DFT results

## Hf1 Sn2 Zr2 in P4/mbm, No. 127
r2SCAN results
avg. Im ε_inter for λ from 800 to 2500 nm: 28